First-principles data

Si2N2O [Cmc21], Co on Si's site, charge 0, spin 5/2, about C1 symmetry / r2SCAN on HSE06 geometries / N↑ − N↓ summed over all Co atoms: 3.08 electrons / N↑ − N↓ summed over all N atoms: 1.44 electrons / N↑ − N↓ summed over all O atoms: 0.35 electrons / N↑ − N↓ summed over all Si atoms: 0.12 electrons
cubic yttrium sesquioxide, Co substitutional on Y (CoY), charge state -2, S = 1, Y site with 6 O neighbors at 2.28 Å on average, approximate C1 symmetry / r2SCAN on HSE06 geometries / N↑ − N↓ summed over all Co atoms: 2.04 electrons / N↑ − N↓ summed over all O atoms: 0.03 electrons / N↑ − N↓ summed over all Y atoms: -0.08 electrons